Compound & Space group & Case & measured & Method & Remark & Surface energy σ [J/m2] \\
\hline
Co$_{6}$Mn$_{5}$Ge & P-3m1 & (0001)-oriented surface & - & r2SCAN & - & 2.22 \\
AlPtMn & P6$_{3}$/mmc & (11-20)-oriented surface & - & r2SCAN & - & 1.77 \\
LaPdBi & F-43m & (210) surface & - & r2SCAN & - & 0.96 \\
Al$_{3}$Fe$_{5}$B$_{2}$ & P4/mbm & (210)-oriented surface & - & r2SCAN & - & 2.00 \\
stannite SnCdCu$_{2}$Te$_{4}$ & - & (102)-oriented surface & - & r2SCAN & - & 0.37 \\
Rh$_{6}$VTi$_{5}$ & Immm & (001)-oriented surface & - & r2SCAN & - & 2.28 \\
bcc Cr & - & (110)-oriented surface & Cr (bcc, Im-3m): mean surface energy 2.2 J/m² & r2SCAN & - & 2.79 \\
scheelite-type MoSrO$_{4}$ & - & (001)-oriented surface & - & r2SCAN & - & 0.52 \\
KLi3SiO4 & I4/m & (100) surface & - & r2SCAN & - & 0.87 \\
Fe$_{4}$Tc & Fmmm & (113)-oriented surface & - & r2SCAN & - & 2.64 \\
Ag$_{24}$S$_{8}$ClF$_{7}$ & R3 & (11-23)-oriented surface & - & r2SCAN & perhaps lowered by a distortion & 0.33 \\
Sr2InRuO6 & P21/c & (11-1) surface & - & r2SCAN & - & 1.27 \\
Sn$_{2}$Rh$_{2}$Ba & I4/mmm & (001)-oriented surface & - & PBEsol & - & 0.76 \\
BiSnCdAs & R3m & (10-14)-oriented surface & - & RPBE & - & 0.12 \\
TmSb$_{15}$Br$_{48}$ & Cm & (11-1)-oriented surface & - & r²SCAN+rVV10 & - & 0.17 \\
ScZr2Si2 & P4/mbm & (111) surface & - & r2SCAN & - & 1.91 \\
ordered Ba$_{0.875}$Ca$_{0.125}$O$_{2}$ & Cm & (010)-oriented surface & - & PBEsol & - & 0.78 \\
ordered Ta$_{0.5}$Nb$_{0.5}$O$_{2}$ & Cmmm & (001)-oriented surface & - & r2SCAN & - & 1.32 \\
MgTlF$_{3}$ fluoroperovskite & - & (210)-oriented surface & - & r2SCAN & - & 0.58 \\
PbSb2O6-type SrSb$_{2}$O$_{6}$ & P-31m & (2-1-12)-oriented surface & - & r2SCAN & - & 1.08 \\
InPd$_{2}$Sr$_{2}$ & C2/c & (11-1)-oriented surface & - & r2SCAN & - & 0.77 \\
AlHf$_{4}$C$_{2}$ & Cmcm & (011)-oriented surface & - & PBEsol & - & 2.32 \\
NaAlAsO$_{4}$F & C2/c & (11-2)-oriented surface & - & r2SCAN & - & 0.98 \\
SnZrSe$_{4}$ & P-3m1 & (10-14)-oriented surface & - & r²SCAN+rVV10 & - & 0.49 \\